First-principles data

Ru$_{3}$Ge$_{7}$ (Im$\bar{3}$m)
functional: r2SCAN
elastic stiffness C11: 244 GPa
elastic stiffness C12: 98.7 GPa
elastic stiffness C44: 15.6 GPa

Ba2SrB2S6 (C2/m)
functional: r2SCAN+rVV10
elastic stiffness C11: 96.6 GPa
elastic stiffness C12: 15.3 GPa
elastic stiffness C13: 28.4 GPa
elastic stiffness C22: 97.0 GPa
elastic stiffness C23: 31.9 GPa
elastic stiffness C33: 51.7 GPa